First-principles data

Task: estimate the PET-MAD-S 1.6+D3(BJ) (machine-learned potential) result for triclinic ordered YGaAl₀.₅In₀.₅N₃ (space group P1, triclinic) (ordered, space group P1, 43% unlike pairs).
Answer: energy relative to the P1 order with 71% unlike pairs 0.556 meV/atom